Calculated properties

- rhombohedral AgBa<sub>3</sub>Pd<sub>2</sub> [R-3c]: r2SCAN Fermi-level DOS projected onto Ba 5d orbitals (per eV per Ba atom) 0.66, Fermi-level DOS projected onto Pd 4d orbitals (per eV per Pd atom) 0.11, Fermi-level DOS projected onto Ag 4d orbitals (per eV per Ag atom) 0.036
- tetragonal CaPd<sub>2</sub>Y [P4/mmm]: r2SCAN Fermi-level DOS projected onto Ca 3d orbitals (per eV per Ca atom) 0.40, Fermi-level DOS projected onto Y 4d orbitals (per eV per Y atom) 0.68, Fermi-level DOS projected onto Pd 4d orbitals (per eV per Pd atom) 0.12
- Sn3Se3S [P21/m]: r2SCAN+rVV10 Fermi-level DOS projected onto Sn 5s orbitals (per eV per Sn atom) 0.014, Fermi-level DOS projected onto Sn 5p orbitals (per eV per Sn atom) 0.006, Fermi-level DOS projected onto Se 4p orbitals (per eV per Se atom) 0.025, Fermi-level DOS projected onto S 3p orbitals (per eV per S atom) 0.003
- tetragonal Cu<sub>4</sub>Ga<sub>3</sub>GeY<sub>2</sub> [P-4m2]: r2SCAN Fermi-level DOS projected onto Y 4d orbitals (per eV per Y atom) 0.74, Fermi-level DOS projected onto Cu 3d orbitals (per eV per Cu atom) 0.12, Fermi-level DOS projected onto Ga 4s orbitals (per eV per Ga atom) 0.049, Fermi-level DOS projected onto Ga 4p orbitals (per eV per Ga atom) 0.42, Fermi-level DOS projected onto Ge 4s orbitals (per eV per Ge atom) 0.043, Fermi-level DOS projected onto Ge 4p orbitals (per eV per Ge atom) 0.24
- monoclinic Fe<sub>2</sub>Si<sub>4</sub>Y<sub>3</sub> [C2/m]: r2SCAN Fermi-level DOS projected onto Y 4d orbitals (per eV per Y atom) 0.42, Fermi-level DOS projected onto Fe 3d orbitals (per eV per Fe atom) 0.66, Fermi-level DOS projected onto Si 3p orbitals (per eV per Si atom) 0.13
- HfNiRhZn [I-4m2]: r2SCAN Fermi-level DOS projected onto Hf 5d orbitals (per eV per Hf atom) 0.49, Fermi-level DOS projected onto Ni 3d orbitals (per eV per Ni atom) 0.22, Fermi-level DOS projected onto Rh 4d orbitals (per eV per Rh atom) 0.19, Fermi-level DOS projected onto Zn 3d orbitals (per eV per Zn atom) 0.010
- rhombohedral AgPt<sub>2</sub>Sc<sub>4</sub> [R-3m]: r2SCAN Fermi-level DOS projected onto Sc 3d orbitals (per eV per Sc atom) 0.79, Fermi-level DOS projected onto Pt 5d orbitals (per eV per Pt atom) 0.16, Fermi-level DOS projected onto Ag 4d orbitals (per eV per Ag atom) 0.13
- monoclinic Ag<sub>2</sub>Ga<sub>2</sub>Zn<sub>7</sub> [C2/m]: r2SCAN Fermi-level DOS projected onto Ag 4d orbitals (per eV per Ag atom) 0.051, Fermi-level DOS projected onto Zn 3d orbitals (per eV per Zn atom) 0.007, Fermi-level DOS projected onto Ga 4s orbitals (per eV per Ga atom) 0.090, Fermi-level DOS projected onto Ga 4p orbitals (per eV per Ga atom) 0.34
- tetragonal MnRh<sub>4</sub>TiZn<sub>2</sub> [P4/mmm]: r2SCAN Fermi-level DOS projected onto Ti 3d orbitals (per eV per Ti atom) 0.31, Fermi-level DOS projected onto Mn 3d orbitals (per eV per Mn atom) 0.40, Fermi-level DOS projected onto Rh 4d orbitals (per eV per Rh atom) 0.59, Fermi-level DOS projected onto Zn 3d orbitals (per eV per Zn atom) 0.010
- tetragonal CoGaLa<sub>2</sub>Sn [P4/mmm]: r2SCAN Fermi-level DOS projected onto Sn 5p orbitals (per eV per Sn atom) 0.60
- hexagonal Bi<sub>3</sub>Ge<sub>3</sub>La<sub>10</sub> [P-62m]: r2SCAN Fermi-level DOS projected onto La 5d orbitals (per eV per La atom) 0.79, Fermi-level DOS projected onto La 4f orbitals (per eV per La atom) 0.068, Fermi-level DOS projected onto Ge 4s orbitals (per eV per Ge atom) 0.008, Fermi-level DOS projected onto Ge 4p orbitals (per eV per Ge atom) 0.16, Fermi-level DOS projected onto Bi 6s orbitals (per eV per Bi atom) 0.009, Fermi-level DOS projected onto Bi 6p orbitals (per eV per Bi atom) 0.11
- monoclinic Hf<sub>6</sub>Ir<sub>5</sub>Ru [P2/m]: r2SCAN Fermi-level DOS projected onto Hf 5d orbitals (per eV per Hf atom) 0.45, Fermi-level DOS projected onto Ru 4d orbitals (per eV per Ru atom) 0.44, Fermi-level DOS projected onto Ir 5d orbitals (per eV per Ir atom) 0.38
- tetragonal MnPuRuSi<sub>2</sub> [I-4m2]: r2SCAN Fermi-level DOS projected onto Pu 6d orbitals (per eV per Pu atom) 0.49, Fermi-level DOS projected onto Pu 5f orbitals (per eV per Pu atom) 1.26, Fermi-level DOS projected onto Mn 3d orbitals (per eV per Mn atom) 0.37, Fermi-level DOS projected onto Ru 4d orbitals (per eV per Ru atom) 0.55, Fermi-level DOS projected onto Si 3p orbitals (per eV per Si atom) 0.17
- tetragonal Ca<sub>2</sub>Cu<sub>3</sub>GaGe<sub>4</sub> [P-4m2]: r2SCAN Fermi-level DOS projected onto Ca 3d orbitals (per eV per Ca atom) 0.17, Fermi-level DOS projected onto Cu 3d orbitals (per eV per Cu atom) 0.10, Fermi-level DOS projected onto Ga 4s orbitals (per eV per Ga atom) 0.012, Fermi-level DOS projected onto Ga 4p orbitals (per eV per Ga atom) 0.061, Fermi-level DOS projected onto Ge 4s orbitals (per eV per Ge atom) 0.036, Fermi-level DOS projected onto Ge 4p orbitals (per eV per Ge atom) 0.30
- monoclinic CuO<sub>4</sub>Ru [P2<sub>1</sub>/c]: r2SCAN+U Fermi-level DOS projected onto Cu 3d orbitals (per eV per Cu atom) 0.092, Fermi-level DOS projected onto Ru 4d orbitals (per eV per Ru atom) 0.51, Fermi-level DOS projected onto O 2p orbitals (per eV per O atom) 0.19
- tetragonal PtTe [P4<sub>2</sub>/mmc]: r2SCAN+rVV10 Fermi-level DOS projected onto Pt 5d orbitals (per eV per Pt atom) 0.055, Fermi-level DOS projected onto Te 5s orbitals (per eV per Te atom) 0.012, Fermi-level DOS projected onto Te 5p orbitals (per eV per Te atom) 0.11
- EuRu2As2 [I4/mmm]: r2SCAN Fermi-level DOS projected onto Eu 5d orbitals (per eV per Eu atom) 0.30, Fermi-level DOS projected onto Eu 4f orbitals (per eV per Eu atom) 0.50, Fermi-level DOS projected onto Ru 4d orbitals (per eV per Ru atom) 0.43, Fermi-level DOS projected onto As 4s orbitals (per eV per As atom) 0.038, Fermi-level DOS projected onto As 4p orbitals (per eV per As atom) 0.18
- monoclinic Ca<sub>3</sub>MgNi [C2/m]: r2SCAN Fermi-level DOS projected onto Ca 3d orbitals (per eV per Ca atom) 0.60, Fermi-level DOS projected onto Ni 3d orbitals (per eV per Ni atom) 0.69
- BaPt3GeP [Cmcm]: r2SCAN Fermi-level DOS projected onto Ba 5d orbitals (per eV per Ba atom) 0.34, Fermi-level DOS projected onto Pt 5d orbitals (per eV per Pt atom) 0.19, Fermi-level DOS projected onto Ge 4s orbitals (per eV per Ge atom) 0.050, Fermi-level DOS projected onto Ge 4p orbitals (per eV per Ge atom) 0.36, Fermi-level DOS projected onto P 3p orbitals (per eV per P atom) 0.32
- LaAgSn [P63/mmc]: r2SCAN Fermi-level DOS projected onto La 5d orbitals (per eV per La atom) 0.32, Fermi-level DOS projected onto La 4f orbitals (per eV per La atom) 0.029, Fermi-level DOS projected onto Ag 4d orbitals (per eV per Ag atom) 0.028, Fermi-level DOS projected onto Sn 5s orbitals (per eV per Sn atom) 0.005, Fermi-level DOS projected onto Sn 5p orbitals (per eV per Sn atom) 0.098
- HoCu2In [Fm-3m]: r2SCAN Fermi-level DOS projected onto Ho 5d orbitals (per eV per Ho atom) 0.65, Fermi-level DOS projected onto Cu 3d orbitals (per eV per Cu atom) 0.085, Fermi-level DOS projected onto In 5s orbitals (per eV per In atom) 0.016, Fermi-level DOS projected onto In 5p orbitals (per eV per In atom) 0.31
- Sc6Ge5 [Ibam]: r2SCAN Fermi-level DOS projected onto Sc 3d orbitals (per eV per Sc atom) 0.61, Fermi-level DOS projected onto Ge 4s orbitals (per eV per Ge atom) 0.014, Fermi-level DOS projected onto Ge 4p orbitals (per eV per Ge atom) 0.31
- triclinic As<sub>2</sub>Ni<sub>7</sub>Pd<sub>2</sub> [P-1]: r2SCAN Fermi-level DOS projected onto Ni 3d orbitals (per eV per Ni atom) 0.80, Fermi-level DOS projected onto Pd 4d orbitals (per eV per Pd atom) 0.41, Fermi-level DOS projected onto As 4s orbitals (per eV per As atom) 0.061, Fermi-level DOS projected onto As 4p orbitals (per eV per As atom) 0.26
- orthorhombic Au<sub>2</sub>GaMg<sub>5</sub> [Pbam]: r2SCAN Fermi-level DOS projected onto Au 5d orbitals (per eV per Au atom) 0.033, Fermi-level DOS projected onto Ga 4s orbitals (per eV per Ga atom) 0.046, Fermi-level DOS projected onto Ga 4p orbitals (per eV per Ga atom) 0.41
- tetragonal GdNiSb<sub>2</sub> [P4/nmm]: r2SCAN Fermi-level DOS projected onto Gd 5d orbitals (per eV per Gd atom) 0.48, Fermi-level DOS projected onto Gd 4f orbitals (per eV per Gd atom) 0.056, Fermi-level DOS projected onto Ni 3d orbitals (per eV per Ni atom) 0.79, Fermi-level DOS projected onto Sb 5s orbitals (per eV per Sb atom) 0.028, Fermi-level DOS projected onto Sb 5p orbitals (per eV per Sb atom) 0.37
- monoclinic Au<sub>3</sub>Pd<sub>2</sub>Sn<sub>8</sub> [P2/m]: r2SCAN Fermi-level DOS projected onto Pd 4d orbitals (per eV per Pd atom) 0.13, Fermi-level DOS projected onto Au 5d orbitals (per eV per Au atom) 0.062, Fermi-level DOS projected onto Sn 5s orbitals (per eV per Sn atom) 0.053, Fermi-level DOS projected onto Sn 5p orbitals (per eV per Sn atom) 0.45
- cubic BaBiO<sub>3</sub> [Fm-3m]: r2SCAN Fermi-level DOS projected onto Ba 5d orbitals (per eV per Ba atom) 0.00, Fermi-level DOS projected onto Bi 6s orbitals (per eV per Bi atom) 0.040, Fermi-level DOS projected onto Bi 6p orbitals (per eV per Bi atom) 0.008, Fermi-level DOS projected onto O 2p orbitals (per eV per O atom) 0.035
- rhombohedral CoY [R-3m]: r2SCAN+rVV10 Fermi-level DOS projected onto Y 4d orbitals (per eV per Y atom) 0.66, Fermi-level DOS projected onto Co 3d orbitals (per eV per Co atom) 0.32
- HfRuB4 [Cmmm]: r2SCAN Fermi-level DOS projected onto Hf 5d orbitals (per eV per Hf atom) 0.30, Fermi-level DOS projected onto Ru 4d orbitals (per eV per Ru atom) 0.59, Fermi-level DOS projected onto B 2p orbitals (per eV per B atom) 0.11
- tetragonal TaV<sub>2</sub>W<sub>3</sub> [P4/mmm]: r2SCAN Fermi-level DOS projected onto Ta 5d orbitals (per eV per Ta atom) 0.53, Fermi-level DOS projected onto V 3d orbitals (per eV per V atom) 0.83, Fermi-level DOS projected onto W 5d orbitals (per eV per W atom) 0.65
- tetragonal AuRh<sub>2</sub>Ti<sub>2</sub> [P4/mbm]: r2SCAN Fermi-level DOS projected onto Ti 3d orbitals (per eV per Ti atom) 1.05, Fermi-level DOS projected onto Rh 4d orbitals (per eV per Rh atom) 0.27, Fermi-level DOS projected onto Au 5d orbitals (per eV per Au atom) 0.058
- monoclinic Se<sub>16</sub>Ti<sub>45</sub> [C2/m]: r2SCAN Fermi-level DOS projected onto Ti 3d orbitals (per eV per Ti atom) 0.89, Fermi-level DOS projected onto Se 4p orbitals (per eV per Se atom) 0.035